| crystal | space group | system | lab value | functional | calculated band gap [eV] |
|---|---|---|---|---|---|
| InGaAlP3 | P3m1, #156 | +2% biaxial strain parallel to (0001) | - | DFT (PBEsol) | 0.93 |
| Hg2SSe | P3m1, #156 | +1.5% [0001] uniaxial strain | - | rev-vdW-DF2 | 0.00 |
| GeSi11 | C2, #5 | [100], [010] shear strain component = +1.5% | - | DFT-LDA | 0.36 |
| delafossite copper indium oxide | R-3m, #166 | -1% [0001] uniaxial strain | - | HSE06 hybrid DFT | 1.57 |
| tetragonal tungstic oxide | P4/ncc, #130 | - | WO3 (monoclinic): band gap 2.6 eV (approximate value) | HSE06@PBE | 2.37 |
| IrRhAl | P3m1, #156 | - | - | WC | 0.00 |
| MgHgCl4 | P-4m2, #115 | at 2 GPa | - | GW (G0W0@PBE) | 3.76 |
| In3NTe3 | P-62m | - | - | DFT (PBE) | 0.00 |
| SiGe | Pmm2, #25 | +1.6% biaxial strain parallel to (001) | Si0.5Ge0.5 (alloy, amorphous): optical gap 1.45 eV (film, hydrogenated a-Si,Ge:H, about 50 at.% Ge, glow discharge, Tauc plot) | GFN1-xTB (tight binding) | 0.24 |
| defect chalcopyrite HgGa2S4 | I-4 | - | band gap 2.84 eV (defect chalcopyrite, 298 K) | DFT (PBE) | 1.78 |
| SiH | P-3m1, #164 | -1% biaxial strain parallel to (0001) | - | GW (G0W0@PBE) | 3.04 |
| B2 NiMn | - | at the lattice parameters of NiGa | unstrained NiMn (L1_0, P4/mmm): band gap 0 eV (a metal, no gap) | r2SCAN meta-GGA | 0.00 |
| HfSn3O8 | I-42m, #121 | - | - | GLLB-SC | 3.79 |
| Ti3VWC5 | R3m, #160 | - | - | DFT (PBE) | 0.00 |
| Ni2GeSi | P21/m, #11 | at 7.5 GPa | - | DFT (PBEsol) | 0.00 |
| Cd2ZnS3 | C2, #5 | +1% biaxial strain parallel to (001) | - | HSE06@PBE | 2.29 |